DFT results

According to r2SCAN, the (10-1) surface of CrTi2N3 (space group C2/m) has a work function Φ of 3.27 eV.
At the HSE06 level, MnAl7Nb8O31F (space group Pm) shows a calculated band gap of 2.27 eV.